Computed values

compound & space group & case & theory & remark & on-site force constant of W (softest direction) [eV/Å²] & on-site force constant of W (intermediate direction) [eV/Å²] & on-site force constant of W (stiffest direction) [eV/Å²] \\
\hline
4H-carborundum & P6$_{3}$mc & tungsten substitutional on carbon ($\mathrm{W_{C}}$), 4H polytype, hexagonal (h) C site, charge +3, 1 unpaired electron, W relaxed off the site, like an interstitial beside a vacancy & GGA-PBEsol & from a small supercell, whose images affect the defect strongly & 21.9 & 37.0 & 37.7 \\